Computed values

Crystal, System, Method, Remark, Result
"SiO₂(101) (α-cristobalite, 4.9 single silanols/nm²)", "band of the antisymmetric N-C stretch of CH3 bonded to N (mixed with the rock of CH3 bonded to N; the higher in wavenumber of 2 such; 2 modes per cell) at the reacting site after the step O-Mo(NMe2)3* → O-MoH(NMe2)2* + MeN=CH2 (earlier: Mo(NMe2)4 binds at O-H and loses NMe2 as HNMe2), 1.6 nm² cell", rev-vdW-DF2, the product may have lower forms, ⟨d⟩ of the stretching bonds 1.462 angstrom
surface-hydroxylated α-Al₂O₃(0001) with bridge-bonded OH at an areal density of 15.3 nm⁻², "band of the Al-O stretch of OH bonded to two Al and Hf (mixed with the Al-O stretch of OH bonded to two Al; one mode per cell) at the reacting site after the step O-H* + O-Hf(OH)3* → (O)2Hf(OH)2* + H2O (earlier: HfCl4 binds at O-H and loses Cl as HCl, then H2O replaces the grafted group's Cl with OH, releasing HCl (three times)), 1.4 nm² cell", GGA-PBEsol, the product may have lower forms, ⟨d⟩ of the stretching bonds 1.846 angstrom
β-Si3N4(0001) with 6.0 NH2 and 6.0 NH per nm², "band of the antisymmetric N-H stretch of NH2 bonded to Hf (one mode per cell) at the reacting site before the step N-HfCl2(NH2)* + NH3 → N-HfCl(NH2)2* + HCl (earlier: HfCl4 binds at N-H and loses Cl as HCl, then NH3 replaces the grafted group's Cl with NH2, releasing HCl), 1.5 nm² cell", r2SCAN+rVV10, -, ⟨d⟩ of the stretching bonds 1.017 angstrom; Cartesian force constant of the bonded pair projected onto the bond axis 40.2 eV/Å²
Si(001)-2×1 with adsorbed Cl on all spectator sites, "band of the antisymmetric Si-Cl stretch of Cl bonded to Si (one mode per cell) at the reacting site after the step SiHCl3(g) → SiHCl2* + Cl* (at the two atoms of one dimer (bare Si and bare Si)), 2.4 nm² cell", GGA-PBEsol, the product may have lower forms, ⟨d⟩ of the stretching bonds 2.043 angstrom